Calculated properties

Within rev-vdW-DF2, HCO on Cu(111) is found to have a smallest bond length between C of the adsorbate and Cu of the surface of 1.93 Å, a smallest bond length between O of the adsorbate and Cu of the surface of 2.13 Å, a C–H bond length in the adsorbate of 1.12 Å and a C–O bond length in the adsorbate of 1.24 Å.